DFT results

With rigid-ion Morse (force field), we obtain for ZrSnO₄ [Pmmm, no. 47] an energy relative to the ordered I41md structure of 1.885 meV/atom.